Simulation summary

Task: estimate the r2SCAN result for an O atom (bonded to 1 Ga and 3 Zn; 2.87 Å from the defect) at an O vacancy holding two H (charge 0; as two H on metals; the missing O was bonded to 2 Ga and 1 Zn; nearest metals Ga at 1.7 Å, Zn at 1.9 Å, Ga at 2.9 Å, Zn at 3.4 Å and Zn at 3.6 Å) in amorphous gallium-zinc oxide (1:5 Ga:Zn) (remark: not checked against measurements; a learned potential made the glass; includes a lasting rearrangement of the glass; with the core hole its sign may differ).
Answer: initial-state chemical shift of the O 1s binding energy from its mean in the defect-free film 0.19 eV and initial-state O 1s core-level binding energy shift relative to the same atom in the defect-free structure -0.28 eV

Q: What does transition-state theory on rev-vdW-DF2 on r²SCAN+rVV10 geometries give for one HCl molecule in a-C:H (36 at.% H, C₉₆H₅₄) (remark: not checked against measurements; the glass is a bond-switching model; may hold only below about 10^4 Pa; for the intact gas, which may also react with the glass; uncertain by an order of magnitude or more; a real film may be far more permeable; in some cells a lower path may be missing)?
A: The median log10 gas permeability over 5 cells (mol·m⁻¹·s⁻¹·Pa⁻¹, dilute limit, 25 °C) is -53.7.

Q: What does r²SCAN+rVV10//rev-vdW-DF2 give for the reaction Ir(CF3C(O)CC(CF3)O)(CO)2* → Ir(CO)2* + CF3C(O)CC(CF3)O* on Ir(111) (remark: this method puts whole depositions too far uphill)?
A: The ΔE of reaction with adsorbates at infinite separation is 0.22 eV.

Task: estimate the r2SCAN result for Si-terminated fluorite-type NiSi₂(111) with one F adatom per surface cell (surface termination: first layer 0.78 Å above second layer ((Ni)), surface unit cell area 151 Å²).
Answer: mean interatomic distance of bonded Si–F pairs linking added atoms and substrate 1.60 Å

Task: estimate the PBEsol with a finer k-mesh on r²SCAN+rVV10 geometries result for the Al(111)/w-Al₀.₆₇Sc₀.₃₃N(0001)/Al(111) capacitor in short circuit (8 cation planes thick, ordered alloy with zigzag chains of the rarer cation, fcc Al strained to fit the film, abrupt single-domain model, with 2/3 N added for each outermost cation at its top interface, polarized away from the top interface) (remark: not checked against measurements; an electrode reconstructed; an electrode reconstructed in the reference capacitor; includes any change in the interface's reconstruction).
Answer: ΔE vs. the stoichiometric interface (ref. N₂, 0 K, uncorrected) -2.25 eV per N added

Q: What does DD-r²SCAN give for O-site F in monoclinic HfO₂ in P2₁/c (at the O site with 3 Hf neighbors (average distance 2.08 Å), spin moment 1 μB in the 0 charge state and 0 μB in the -1 charge state)?
A: The ΔQ in the one-dimensional configuration coordinate diagram (0/-1) is 2.32 amu^½ Å and the maximum atomic displacement between charge states 0 and -1 is 0.13 Å.

Q: What does ωB97M-V//ωB97X-D3(BJ) give for gaseous Si(OEt)4 (name: tetraethoxysilane (TEOS))?
A: The energy change on structural relaxation of the cation after vertical ionization is -0.67 eV.

Task: estimate the HSE06 on r²SCAN geometries result for an O atom (bonded to 4 Zn; 3.52 Å from the defect) at interstitial H (charge -1; as a hydroxyl; nearest metals Zn at 2.2 Å, Zn at 2.4 Å, Zn at 2.4 Å, Zn at 2.4 Å and Zn at 2.4 Å) in amorphous indium-zinc oxide (1:3 In:Zn) (remark: such values missed their lab check; a learned potential made the glass; it may ionize in a larger cell; metals trap two of the electrons, and in HSE06 such forms are almost never as stable as charge +1).
Answer: nuclear quadrupole coupling constant C_Q of ¹⁷O 1.78 MHz